| crystal | space group | theory | result | measured |
|---|---|---|---|---|
| Co2WCl7 | P2/c | r²SCAN+U | site magnetic moment (max.) 2.68 Bohr magnetons | - |
| Na2CuAlAs2 | Pccm | DD-r²SCANH with spin-orbit coupling | DD-r²SCANH Eg(min. direct) − Eg(fundamental) 0.00 eV | - |
| MnAlF5 | Cmcm | PBE | volumetric mass density 3.33 g/cm3; signed distance to the hull of all other phases (positive above) 11 meV per atom; energy of cohesion 4.88 eV atom⁻¹ | MnAlF5 (Ama2): density 3.52 g/cm³ (pycnometry) |
| Sr2PdO3 | Immm | r2SCAN | total magnetic moment per atom 0.00 Bohr magnetons per atom | - |